First-principles data

| compound | symmetry | system | functional | result |
|---|---|---|---|---|
| AlNiY | Pnma, no. 62 | - | GGA-PBEsol | incompressibility 101 GPa |
| Mo₁₂Fe₇CoO₄₈ | P1, no. 1 | - | r2SCAN+U | computed minimum direct energy gap 2.90 eV |
| Ti₁₆Ge₈O₄₇Se | P1, no. 1 | - | HSEsol | computed band-gap energy 3.88 eV |
| nitrate of potash(201) surface | Pmmn, no. 59 | - | r2SCAN+rVV10 | surface energy 0.30 J m-2 |
| Al₂Y₁₁Ge₈ | I4/mmm, no. 139 | - | r²SCAN | net spin moment 0.00 Bohr magnetons per atom |
| SnNb₃CsSb₄ | P6/mmm, no. 191 | - | r2SCAN+rVV10 | mean specific surface energy of the Wulff polyhedron 0.52 J m-2; fraction of the Wulff shape covered by the predominant {hkl} family 57 %; flatness of the Wulff polyhedron 3.46; elongation ratio of the Wulff shape 1; particle sphericity from the Wulff construction 0.73; formation energy ΔE_f for a 5 nm crystallite -0.219 eV per atom |
| Al₆Ge₅ | R3̄c, no. 167 | - | r²SCAN | ΔH_f 0.04 eV per atom |
| SiTeS(112) surface | I2₁2₁2₁, no. 24 | - | r2SCAN+rVV10 | surface energy 0.61 J m-2 |
| Zn₃Ru | I4/mmm, no. 139 | - | r²SCAN | ΔH_f -0.17 eV per atom |
| Al₂AgNaF₈ | P2₁/c, no. 14 | - | HSE | volume per atom 12.2 Å^3/atom |
| Y₂Ge₃O₉ | P6₃/m, no. 176 | - | r²SCAN | net spin moment 0.00 Bohr magnetons per atom |
| alpha-LiGaO2 | R-3m | (10-17) surface | r2SCAN+rVV10 | surface energy 1.21 J m-2 |